GGA-PBE predicts that a WZ AlAs(10-10) slab (14.0 Å thin film) has an ionization potential of 5.3 eV. As measured, AlAs (F-43m) has an ionisation energy of 6 eV.
PBE+D3(BJ) gives an isolated sheet of BiSbTe3 (R3m) (layer count 1) an ionization potential of 5.1 eV.